Relaxed structures from a DFT study of atomic O adsorbed on Si-terminated IrSi(011) (axes b < a < c) precovered with 15.3 Si per nm²

They can include metastable forms and reference structures, such as a clean host or a free molecule. Learned potentials proposed many of the starting structures, and made any amorphous part.

A slab (Ir48OSi72), relaxed in rev-vdW-DF2 with the first 48 atoms held:
121
Lattice="13.176 0 0 -5.5698 11.9409 0 0 0 25" pbc="T T F"
Si 6.923 2.416 6
Si -0.296 2.818 6
Si 2.237 5.401 6
Si 8.194 5.803 6
Si -2.449 8.386 6
Si 3.507 8.788 6
Si 6.04 11.371 6
Si -1.179 11.774 6
Ir 0.398 0.6 6.788
Ir 4.62 2.107 6.788
Ir 8.888 3.585 6.788
Ir -0.066 5.092 6.788
Ir 4.201 6.571 6.788
Ir 8.423 8.078 6.788
Ir -0.485 9.556 6.788
Ir 3.737 11.063 6.788
Ir 6.696 0.194 7.05
Ir 10.963 1.672 7.05
Ir 2.009 3.179 7.05
Ir 6.277 4.657 7.05
Ir -2.677 6.164 7.05
Ir 1.59 7.643 7.05
Ir 5.812 9.15 7.05
Ir -3.096 10.628 7.05
Si 2.703 0.961 7.837
Si 8.66 1.364 7.837
Si 11.193 3.947 7.837
Si 3.973 4.349 7.837
Si 6.506 6.932 7.837
Si -0.713 7.334 7.837
Si 1.82 9.917 7.837
Si 7.777 10.319 7.837
Si 12.434 0.724 8.916
Si 5.215 1.126 8.916
Si 7.747 3.709 8.916
Si 0.528 4.111 8.916
Si 3.061 6.694 8.916
Si 9.018 7.096 8.916
Si -1.625 9.68 8.916
Si 4.331 10.082 8.916
Ir 10.131 0.415 9.704
Ir 1.222 1.894 9.704
Ir 5.444 3.401 9.704
Ir 9.712 4.879 9.704
Ir 0.758 6.386 9.704
Ir 5.025 7.864 9.704
Ir -3.929 9.371 9.704
Ir 0.339 10.849 9.704
Ir -1.371 2.983 9.91
Ir 3.321 0.024 10.011
Ir 7.53 1.51 10.004
Ir 2.821 4.492 9.963
Ir 7.1 5.97 10.034
Ir -1.823 7.481 9.999
Ir 2.436 8.952 9.969
Ir 6.648 10.459 9.959
Si 3.468 2.326 10.709
Si 9.521 2.665 10.665
Si 7.294 8.266 10.725
Si 0.187 8.598 10.719
Si -4.553 11.624 10.72
Si -1.137 5.222 10.788
Si 4.806 5.626 10.759
Si 2.614 11.225 10.759
Si 0.156 2.083 11.812
Si 8.515 4.975 11.805
Si 3.927 8.015 11.829
Si -3.348 8.341 11.824
Si -0.796 10.993 11.824
Si 5.169 11.345 11.796
Si 6.027 2.48 11.853
Si 1.364 5.503 11.852
Ir 11.017 1.703 12.45
Ir -2.694 6.129 12.554
Ir 5.862 9.207 12.648
Ir -3.102 10.632 12.572
Ir 6.697 0.229 12.688
Ir 4.063 1.248 12.734
Ir 1.657 7.766 12.737
Ir -1.077 8.704 12.746
Ir 8.302 2.684 12.759
Ir 2.028 3.311 12.795
Ir 3.659 5.797 12.834
Ir 7.868 7.194 12.802
Ir 7.469 11.718 12.842
Ir 6.264 4.719 12.87
Ir 3.253 10.257 12.878
Ir -0.571 4.372 13.072
Si 10.342 3.774 13.536
Si 9.139 0.554 13.567
Si 8.207 9.491 13.618
Si 0.871 9.971 13.583
Si 1.839 0.925 13.69
Si 4.345 3.516 13.652
Si -0.362 6.644 13.679
Si 5.587 6.986 13.667
Si 12.131 1.219 14.638
Si 7.883 4.169 14.727
Si 0.569 3.057 14.765
Si 9.576 5.908 14.796
Si 5.001 9.21 14.911
Si 1.921 6.775 14.97
Si -2.806 10.424 14.992
Si 6.496 0.405 15.108
Si 2.435 4.431 15.097
Si 2.656 8.994 15.091
Si 4.443 1.484 15.222
Si 6.698 10.83 15.244
Si 7.968 7.506 15.34
Si -0.943 9.003 15.271
Si 8.302 1.893 15.421
Si 5.839 5.014 15.388
Si -1.516 5.024 15.578
Si 10.56 2.633 15.684
Si 2.425 0.602 15.998
Si -0.174 6.891 16.164
Si 5.781 7.231 16.208
Si 8.511 9.598 16.18
Si 0.914 10.217 16.172
Si 4.265 3.579 16.31
O 11.326 3.759 16.682

A slab (Ir48OSi72), relaxed in rev-vdW-DF2 with the first 48 atoms held:
121
Lattice="13.176 0 0 -5.5698 11.9409 0 0 0 25" pbc="T T F"
Si 6.923 2.416 6
Si -0.296 2.818 6
Si 2.237 5.401 6
Si 8.194 5.803 6
Si -2.449 8.386 6
Si 3.507 8.788 6
Si 6.04 11.371 6
Si -1.179 11.774 6
Ir 0.398 0.6 6.788
Ir 4.62 2.107 6.788
Ir 8.888 3.585 6.788
Ir -0.066 5.092 6.788
Ir 4.201 6.571 6.788
Ir 8.423 8.078 6.788
Ir -0.485 9.556 6.788
Ir 3.737 11.063 6.788
Ir 6.696 0.194 7.05
Ir 10.963 1.672 7.05
Ir 2.009 3.179 7.05
Ir 6.277 4.657 7.05
Ir -2.677 6.164 7.05
Ir 1.59 7.643 7.05
Ir 5.812 9.15 7.05
Ir -3.096 10.628 7.05
Si 2.703 0.961 7.837
Si 8.66 1.364 7.837
Si 11.193 3.947 7.837
Si 3.973 4.349 7.837
Si 6.506 6.932 7.837
Si -0.713 7.334 7.837
Si 1.82 9.917 7.837
Si 7.777 10.319 7.837
Si 12.434 0.724 8.916
Si 5.215 1.126 8.916
Si 7.747 3.709 8.916
Si 0.528 4.111 8.916
Si 3.061 6.694 8.916
Si 9.018 7.096 8.916
Si -1.625 9.68 8.916
Si 4.331 10.082 8.916
Ir 10.131 0.415 9.704
Ir 1.222 1.894 9.704
Ir 5.444 3.401 9.704
Ir 9.712 4.879 9.704
Ir 0.758 6.386 9.704
Ir 5.025 7.864 9.704
Ir -3.929 9.371 9.704
Ir 0.339 10.849 9.704
Ir -1.366 2.991 9.918
Ir 3.322 0.024 10.008
Ir 7.525 1.502 9.998
Ir 2.819 4.488 9.957
Ir 7.102 5.969 10.032
Ir -1.832 7.48 9.996
Ir 2.428 8.948 9.969
Ir 6.646 10.46 9.963
Si 3.467 2.323 10.71
Si 9.522 2.662 10.65
Si 7.31 8.26 10.715
Si 0.182 8.598 10.725
Si -4.551 11.62 10.72
Si -1.155 5.24 10.753
Si 4.806 5.618 10.752
Si 2.619 11.221 10.763
Si 0.165 2.086 11.813
Si 6.019 2.465 11.85
Si 8.523 4.973 11.807
Si 1.37 5.508 11.847
Si 3.899 7.993 11.819
Si -3.358 8.34 11.843
Si -0.801 10.992 11.825
Si 5.171 11.333 11.806
Ir 11.026 1.691 12.434
Ir -2.697 6.129 12.588
Ir 5.85 9.175 12.612
Ir -3.111 10.63 12.557
Ir 6.701 0.224 12.697
Ir 4.056 1.245 12.741
Ir 8.303 2.675 12.724
Ir -1.081 8.7 12.749
Ir 2.024 3.316 12.8
Ir 3.657 5.783 12.819
Ir 7.862 7.187 12.816
Ir 1.652 7.763 12.762
Ir 7.461 11.72 12.844
Ir 6.267 4.703 12.862
Ir 3.254 10.249 12.896
Ir -0.593 4.362 13.009
Si 10.322 3.742 13.53
Si 9.152 0.559 13.568
Si 8.16 9.515 13.636
Si 0.855 9.976 13.591
Si 1.816 0.941 13.679
Si 4.35 3.508 13.652
Si -0.381 6.629 13.673
Si 5.583 6.956 13.656
Si 12.133 1.383 14.645
Si 7.873 4.129 14.718
Si 0.543 3.145 14.79
Si 9.496 5.92 14.8
Si 4.878 9.251 14.768
Si 1.849 6.743 15.003
Si -2.783 10.397 14.964
Si 6.508 0.43 15.126
Si 2.458 4.445 15.082
Si 2.576 8.94 15.091
Si 4.435 1.473 15.228
Si 7.873 7.532 15.347
Si -0.942 8.995 15.27
Si 8.378 1.877 15.412
Si 5.848 4.998 15.404
Si 6.974 11.135 15.394
Si -1.501 4.974 15.478
O 5.466 10.469 15.73
Si 10.607 2.83 15.837
Si 2.414 0.57 15.971
Si -0.236 6.874 16.186
Si 5.658 7.227 16.156
Si 8.579 9.589 16.188
Si 0.891 10.222 16.172
Si 4.26 3.569 16.314

A slab (Ir48OSi72), relaxed in rev-vdW-DF2 with the first 48 atoms held:
121
Lattice="13.176 0 0 -5.5698 11.9409 0 0 0 25" pbc="T T F"
Si 6.923 2.416 6
Si -0.296 2.818 6
Si 2.237 5.401 6
Si 8.194 5.803 6
Si -2.449 8.386 6
Si 3.507 8.788 6
Si 6.04 11.371 6
Si -1.179 11.774 6
Ir 0.398 0.6 6.788
Ir 4.62 2.107 6.788
Ir 8.888 3.585 6.788
Ir -0.066 5.092 6.788
Ir 4.201 6.571 6.788
Ir 8.423 8.078 6.788
Ir -0.485 9.556 6.788
Ir 3.737 11.063 6.788
Ir 6.696 0.194 7.05
Ir 10.963 1.672 7.05
Ir 2.009 3.179 7.05
Ir 6.277 4.657 7.05
Ir -2.677 6.164 7.05
Ir 1.59 7.643 7.05
Ir 5.812 9.15 7.05
Ir -3.096 10.628 7.05
Si 2.703 0.961 7.837
Si 8.66 1.364 7.837
Si 11.193 3.947 7.837
Si 3.973 4.349 7.837
Si 6.506 6.932 7.837
Si -0.713 7.334 7.837
Si 1.82 9.917 7.837
Si 7.777 10.319 7.837
Si 12.434 0.724 8.916
Si 5.215 1.126 8.916
Si 7.747 3.709 8.916
Si 0.528 4.111 8.916
Si 3.061 6.694 8.916
Si 9.018 7.096 8.916
Si -1.625 9.68 8.916
Si 4.331 10.082 8.916
Ir 10.131 0.415 9.704
Ir 1.222 1.894 9.704
Ir 5.444 3.401 9.704
Ir 9.712 4.879 9.704
Ir 0.758 6.386 9.704
Ir 5.025 7.864 9.704
Ir -3.929 9.371 9.704
Ir 0.339 10.849 9.704
Ir -1.362 2.981 9.941
Ir 2.83 4.481 9.921
Ir 3.319 0.013 10.005
Ir 7.529 1.513 10.003
Ir 7.095 5.961 10.04
Ir -1.837 7.502 9.999
Ir 2.445 8.955 9.974
Ir 6.637 10.443 9.96
Si -1.188 5.29 10.622
Si 3.486 2.311 10.717
Si 9.523 2.653 10.675
Si 7.281 8.264 10.737
Si 0.178 8.612 10.707
Si 2.608 11.233 10.739
Si -4.556 11.592 10.732
Si 4.783 5.628 10.79
Si 0.167 1.951 11.807
Si 8.491 4.937 11.816
Si 1.376 5.41 11.802
Si -3.347 8.328 11.842
Si -0.797 10.957 11.835
Si 5.158 11.289 11.802
Si 6.033 2.459 11.86
Si 3.938 7.994 11.859
Ir 10.977 1.61 12.468
Ir -2.685 6.066 12.548
Ir -0.595 4.089 12.59
Ir 1.579 7.644 12.64
Ir -3.092 10.614 12.58
Ir 6.706 0.198 12.688
Ir 4.092 1.206 12.746
Ir 2.093 3.232 12.675
Ir -1.075 8.658 12.747
Ir 5.879 9.206 12.743
Ir 8.315 2.675 12.767
Ir 7.888 7.162 12.78
Ir 3.21 10.161 12.825
Ir 6.248 4.709 12.892
Ir 3.646 5.798 12.933
Ir 7.495 11.729 12.887
Si 9.124 0.483 13.542
Si -0.449 6.387 13.489
Si 4.338 3.479 13.642
Si 10.41 3.708 13.583
Si 8.229 9.477 13.635
Si 0.899 9.898 13.566
Si 1.829 0.997 13.694
Si 5.624 6.981 13.714
Si 12.112 1.346 14.655
Si 7.897 4.157 14.733
Si 0.086 3.53 14.832
Si 2.331 4.384 14.927
Si 9.706 5.805 14.867
Si 2.21 6.887 14.853
Si -2.734 10.429 14.979
Si 6.541 0.43 15.114
Si 5.191 9.203 15.094
Si 4.481 1.487 15.241
Si 2.869 9.141 15.159
Si 8.105 7.461 15.294
Si -0.812 9.102 15.26
Si 6.825 10.902 15.286
Si 8.358 1.876 15.365
Si 5.822 4.976 15.398
Si -0.043 6.878 15.732
Si 2.452 0.605 15.945
Si 10.544 2.672 15.953
Si -1.633 4.789 16.105
Si 5.954 7.183 16.245
Si 8.619 9.556 16.17
Si 1.033 10.265 16.19
Si 4.142 3.593 16.251
O -0.732 5.952 16.965
